{"formula": "bare NiSi(010), in the setting Pnma, whose b is the shortest axis", "case": "surface Si atom (bonded to 4 Ni and Si, and to F of the adsorbate; 0.2 Å above the adsorbate-free surface's top heavy atom) beside reacted SiF2 (split into FSi (on Ni and Si) and F (on Si)), coverage 0.89 per nm²", "xc": "r2SCAN on r2SCAN+rVV10 geometries", "remark": "the thin slab distorts; the surface is metastable, as it has a lower form; other products may be lower", "Bader charge on Si in the ground state [e]": 1.15, "Bader charge of Si with the core hole (hole charge included) [e]": 0.47}
{"formula": "dried a-SiO2 with strained, exposed Si atoms and 1.4 free OH groups per nm²", "case": "surface Si atom (bonded to 4 O, and to N of the adsorbate; 1.5 Å below the adsorbate-free surface's top heavy atom) beside intact adsorbed HNMe2, coverage 0.69 per nm²", "xc": "r2SCAN on r2SCAN+rVV10 geometries", "remark": "one small patch, and a learned potential made the glass; the surface is metastable, as it has a lower form", "Bader charge on Si in the ground state [e]": 3.21, "Bader charge of Si with the core hole (hole charge included) [e]": 3.27}
{"formula": "4H-SiC", "sg": "P63mc", "case": "F on C's site, 4H polytype, charge +1, on the C site with 4 Si at 1.89 Å", "xc": "r2SCAN", "Bader charge of one Si atom 3.4 Å from the defect center [e]": 2.74, "Bader charge of one Si atom 4.6 Å from the defect center [e]": 2.71}
{"formula": "bare Si(100), with buckled dimers (p(2×2))", "case": "surface Si atom (bonded to 3 Si, and to O of the adsorbate; 0.4 Å below the adsorbate-free surface's top heavy atom) beside intact adsorbed W(CO)6, coverage 0.85 per nm²", "xc": "r2SCAN on r2SCAN+rVV10 geometries", "remark": "at best metastable, as a reacted form is lower", "Bader charge on Si in the ground state [e]": 0.13, "Bader charge of Si with the core hole (hole charge included) [e]": -0.59}
{"formula": "bixbyite In2O3", "sg": "Ia-3", "case": "Si on In's site next to interstitial H, charge +2, on the In site with 6 O at 2.13 to 2.23 Å, atom: Si with 4 O at 1.67 to 1.69 Å, part of the defect", "xc": "r2SCAN", "ground-state Bader charge of Si [e]": 3.16}
{"formula": "amorphous Si3N4 surface with 4.3 NH2 and 4.3 NH groups per nm²", "case": "surface Si atom (bonded to 4 N; 3.6 Å below the adsorbate-free surface's top heavy atom) beside intact adsorbed Sn(NMe2)4, coverage 0.86 per nm²", "xc": "r2SCAN on r2SCAN+rVV10 geometries", "remark": "one small patch, and a learned potential made the glass; the surface is metastable, as it has a lower form; partly dissociated, with a bond stretched by over 18%; a bond of the surface opens", "Bader charge on Si in the ground state [e]": 3.06, "Bader charge of Si with the core hole (hole charge included) [e]": 2.98}
{"formula": "cubic Ru-Al compound RuAl", "sg": "Pm-3m, cubic", "case": "Si substituting for Al at the (112) antiphase boundary, with a shift of 1/2[11-1], after sliding sideways from the ideal structure", "xc": "r2SCAN", "Bader charge of Si at the site nearest the fault plane [e]": 0.24, "distance between silicon and its closest atom, for Si on the site nearest the fault plane [angstrom]": 2.385, "Bader charge of Si far from the fault [e]": 0.58, "d_NN(Si) far from the fault [angstrom]": 2.525, "ΔV_rel at a site remote from the fault plane [Å3]": -2.3}
{"formula": "bare CoSi2(111), ending in a Si-Co-Si trilayer", "case": "surface Si atom (bonded to 3 Co and 2 Si, and to I of the adsorbate; level with the adsorbate-free surface's top heavy atom) beside reacted HI (split into I (on Co and Si) and H (on Co)), coverage 0.91 per nm²", "xc": "r2SCAN on r2SCAN+rVV10 geometries", "remark": "other products may be lower", "Bader charge on Si in the ground state [e]": 0.94, "Bader charge of Si with the core hole (hole charge included) [e]": -0.11}